compound	symmetry	method	energy of formation [eV/atom]
Ni4ZnAl3	P4/mmm	PBEsol	-0.58